DFT results

Ru₂Al₃ (space group I4/mmm), Ga atom occupying an Al lattice site (next to 9 Al and 5 Ru), 1 in 27 by optB88-vdW => density of electronic states g(E) within roughly 0.4 eV on either side of the Fermi level 0.319 states/eV per atom
Sr₂CuO₃ (space group Immm) by r²SCAN => density of electronic states g(E) within roughly 0.4 eV on either side of the Fermi level 0.127 states/eV per atom
InBi (11-20) (space group P6₃/mmc), 4.3 Å film by LDA (remark: doubtful) => density of electronic states g(E) within roughly 0.4 eV on either side of the Fermi level 0.741 states/eV per atom
TiZrCN (space group R3m), Sn atom occupying a Ti lattice site, 25% Sn by AM05 => density of electronic states g(E) within roughly 0.4 eV on either side of the Fermi level 0.324 states/eV per atom
TiSSe (space group P-6m2), Br substituting for Se, 1 in 8 by LDA (remark: doubtful) => density of electronic states g(E) within roughly 0.4 eV on either side of the Fermi level 0.473 states/eV per atom
PbSiGe₂ (space group P3m1) by PBEsol => density of electronic states g(E) within roughly 0.4 eV on either side of the Fermi level 0.170 states/eV per atom
Si₂CGe (space group P3m1), Bi atom occupying a Ge lattice site, 1 in 9 by PBE+D3(BJ) => density of electronic states g(E) within roughly 0.4 eV on either side of the Fermi level 0.281 states/eV per atom
Hf₆ZrC₇ (space group R-3m) by PBE => density of electronic states g(E) within roughly 0.4 eV on either side of the Fermi level 0.151 states/eV per atom
Nb2AlC MAX phase (space group P63/mmc), under -0.75% of biaxial strain in the (0001) plane (on the ordered crystal's own axes) by LDA => density of electronic states g(E) within roughly 0.4 eV on either side of the Fermi level 0.364 states/eV per atom
TiTaN₂ (space group P-3m1), neutral Ti vacancy, 36-atom cell by r2SCAN+SOC => density of electronic states g(E) within roughly 0.4 eV on either side of the Fermi level 0.490 states/eV per atom
YAgMg (space group P-62m) by r2SCAN+rVV10 => density of electronic states g(E) within roughly 0.4 eV on either side of the Fermi level 0.820 states/eV per atom
InTi₂N MAX phase, C atom occupying a N lattice site, 25% C by PBE => density of electronic states g(E) within roughly 0.4 eV on either side of the Fermi level 0.502 states/eV per atom